compound & symmetry & functional & phonon mean-free-path at a normalised accumulated thermal conductivity of 0.5 at 300 K (Peierls–Boltzmann equation, r²SCAN) [nm] & four-phonon contribution to the total scattering rate of heat-carrying phonons at 300 K (BTE, r2SCAN) [%] \\
\hline
AgCu2SbS4 & I-42m & r²SCAN+rVV10 & 11.2 & 35.4 \\